Task: estimate the DFT (PBEsol) result for SrB2PtO6 in R-3.
Answer: c13 91.75 GPa, c33 133.2 GPa, c44 43.19 GPa and polycrystalline Poisson's ratio ν (Hill average) 0.335

Task: estimate the DFT (PBEsol) result for the (100) facet of NbW2 in Cmmm (t_film = 4.8 Å).
Answer: calculated bandgap energy 0.00 eV